Br-covered Si(111) with one adatom bound to each topmost Si, etch step (*Si)3SiBr + HF(g) → (*Si)3SiF + HBr(g) (HF replacing Br), simulation cell of 1.15 nm² / HSE06-D3(BJ)//r²SCAN+rVV10 (remark: r2SCAN+rVV10 missed its lab check on barriers; a higher saddle may lie on the way) / intrinsic activation barrier (referenced to the adsorbed reactants) 1.89 eV / transition-state energy minus the sum of the isolated reactant energies 1.72 eV / reverse activation energy relative to the adsorbed products 1.96 eV
bare TiN(100), reaction C5H4N* + H2 → pyridine + H* at a full inhibitor layer of pyridine (bound by pyridine → C5H4N* + ½ H2; 4.5 per nm²), 1.78 nm² cell / RPBE//r²SCAN+rVV10 (remark: r2SCAN+rVV10 missed its lab check on layers' densities and losses) / ΔE‡ (from the adsorbed state) 0.62 eV / transition-state level, with the zero of energy at the separated reactants 0.88 eV / energy of the adsorbed products relative to the separated reactants -0.12 eV / reaction energy from the separated reactants to the separated products -0.76 eV / byproduct desorption energy, E$_{des}$ -0.65 eV
α-cristobalite SiO2(101) with 4.9 single silanols per nm², reaction O-Zr(C5H5)(NMe2)2* + O3 → O-Zr(C5H5)(NMe2)(NMeCH2-OOOH)* (oxidant's insertion; following O-H* + ZrCp(NMe2)3 → O-Zr(C5H5)(NMe2)2* + HNMe2; the grafted Zr is bonded to one O of the surface), 1.63 nm² cell / r²SCAN+rVV10 (remark: not checked against measurements; a lower path may exist; an electron probably moves on adsorption; one determinant describes ozone poorly; the surface has already gained unpaired spins) / transition-state energy relative to the adsorbed state 0.52 eV
bare bixbyite Y2O3(111), etch step Cl2(g) → Cl (on 1 O) + Cl (on 3 Y) (Cl2 breaking its Cl-Cl bond), 1.94 nm² cell / r²SCAN+rVV10 (remark: not checked against measurements; no saddle was found; the barrier from the intact adsorbed state is unknown) / reaction barrier relative to the initial structure of the pathway 0.00 eV
bare WC(0001), ending in W, reaction H2 → H* + H*, A = 0.88 nm² per cell / rev-vdW-DF2//r²SCAN+rVV10 (remark: r2SCAN+rVV10 missed its lab check on barriers) / ΔE‡ (from the adsorbed state) 0.19 eV / transition-state level, with the zero of energy at the separated reactants -0.26 eV
(0001) surface of ruthenium carrying 1.0 Br per nm² on the terrace, etch step *Ru + *Br → RuBr(g) (the Ru is an adatom, and takes Br from the terrace), surface area of 1.01 nm² per cell / RPBE//r²SCAN+rVV10 (remark: not checked against measurements; a structure isn't fully relaxed) / activation energy 0.36 eV
otherwise clean (2×1)-Si(001) with a lone Ga atom right below the active site, reaction H* + H* → H2(g) (recombinative desorption) at neighbouring atoms of two dimers in one row (Si-H and Si-H), A = 2.36 nm² per surface cell / RPBE//r²SCAN+rVV10 (remark: r2SCAN+rVV10 missed its lab check on barriers; a bare dimer is flat rather than buckled in some state) / activation energy 1.96 eV / reverse activation energy from the adsorbed products 0.10 eV
bare (010) surface of α-MoO$_3$, ligand transfer O* + Htfac → O-H* + tfac* (tfac = trifluoroacetylacetonate), which hands tfac to a top Mo atom (originally bonded to 6 O), surface area of 1.29 nm² per cell / HSE06-D3(BJ)//r²SCAN+rVV10 (remark: not checked against measurements; a lower path may exist; the slab may be too thin) / ΔE‡ relative to the adsorbed state 1.49 eV / relative energy of the transition state, with the separated reactants as zero 1.09 eV / reverse activation energy 0.75 eV / overall energy barrier (largest energy rise from any state to any later state) 1.49 eV
otherwise bare Ge(001)-(2×1) strained −1.5% in plane, reaction H* + H* → H2(g) (recombinative desorption) at neighbouring atoms of two dimers in one row (Ge-H and Ge-H), A = 2.48 nm² per surface cell / rev-vdW-DF2//r²SCAN+rVV10 (remark: r2SCAN+rVV10 missed its lab check on barriers) / activation energy 1.21 eV / reverse activation energy from the adsorbed products 0.67 eV
amorphous HfO$_2$ surface with an OH density of 6.7 nm⁻², reaction O-[C4H12NSi]* + Hf(NEtMe)4 → O-Hf(NEtMe)3* + [C4H12NSi]NEtMe (Hf(NEtMe)4 = tetrakis(ethylmethylamido)hafnium) at a full inhibitor layer of bis(dimethylamino)dimethylsilane (bound by SiMe2(NMe2)2 + H* → SiC4H12N* + C2H7N; 1.7 per nm²), less one molecule per cell,, A = 1.19 nm² per cell / rev-vdW-DF2//r²SCAN+rVV10 (remark: not checked against measurements; crowded by its periodic images; from a constrained structure, not a true saddle; one patch of a glass that a learned potential made) / ΔE‡ (from the adsorbed state) 1.34 eV
amorphous Al2O3 with 7.2 OH per nm², reaction C6H6O3P* + H* → C6H6 + HO3P* at a full inhibitor layer of phenylphosphonic acid (bound by PhPO3H2 + OH* → PC6H6O3* + H2O; 3.6 per nm²), 1.11 nm² cell / ωB97M-V//r²SCAN+rVV10 (remark: r2SCAN+rVV10 missed its lab check on layers' densities and losses; a higher saddle may lie on the way; one patch of a glass that a learned potential made; the slab has a lower form) / activation barrier 2.96 eV
bare Ir(111), reaction Hf(NMe2)4 → Hf(NMe2)3* + NMe2* (dissociative adsorption), 1.02 nm² cell / RPBE//r²SCAN+rVV10 (remark: r2SCAN+rVV10 missed its lab check on barriers; a higher saddle may lie on the way; crowded by its periodic images; the saddle covers only a later part of the step) / transition-state energy relative to the adsorbed state 0.97 eV / ΔE‡ measured from the infinitely separated reactants 0.91 eV / reverse activation energy 0.24 eV
clean InP(110), reaction Be (adatom) + In (top layer) → Be (top layer) + In (adatom) (an adatom's exchange into the top layer), 1.47 nm² cell / HSE06-D3(BJ)//r²SCAN+rVV10 (remark: not checked against measurements) / activation energy 0.43 eV / reverse activation energy 1.75 eV
β-Si$_3$N$_4$ (0001) surface with NH$_2$ and NH densities of 6.0 and 6.0 nm⁻², respectively, reaction N-H* + Hf(NEtMe)4 → N-Hf(NEtMe)3* + HNEtMe (first ligand exchange), A = 1.50 nm² per surface cell / RPBE//r²SCAN+rVV10 (remark: r2SCAN+rVV10 missed its lab check on barriers) / transition-state energy relative to the adsorbed state 1.76 eV / ΔE‡ measured from the infinitely separated reactants 2.40 eV / reverse activation energy from the adsorbed products 0.27 eV
adsorbate-free Si(001)-(2×1), reaction Si3H8(g) → SiH(SiH3)2* + H* (dissociative adsorption; SiH(SiH3)2 goes to the Ge atom and H to the Si atom) at neighbouring atoms of two dimers in one row (bare Si and bare Ge), A = 2.36 nm² per surface cell / RPBE//r²SCAN+rVV10 (remark: r2SCAN+rVV10 missed its lab check on barriers; a state with two lone dangling bonds may have a lower, spin-polarized form) / transition-state energy relative to the adsorbed state 0.36 eV / ΔE‡ measured from the infinitely separated reactants 0.57 eV / reverse activation energy 1.43 eV / overall activation energy, largest rise from any state to a later one 0.57 eV
clean Si$_{0.75}$Ge$_{0.25}$(001)-(2×1) with a$_{in}$-plane = a_Si (ε = −1.0%), reaction Si2H6(g) → Si2H5* + H* (dissociative adsorption; Si2H5 goes to the Ge atom and H to the Si atom) at the two atoms of one dimer (bare Si and bare Ge), A = 2.36 nm² per surface cell / HSE06-D3(BJ)//r²SCAN+rVV10 (remark: r2SCAN+rVV10 missed its lab check on barriers; one random arrangement of the alloy) / transition-state energy relative to the adsorbed state 0.35 eV / ΔE‡ measured from the infinitely separated reactants -0.48 eV / reverse activation energy 1.84 eV / overall activation energy, largest rise from any state to a later one 0.35 eV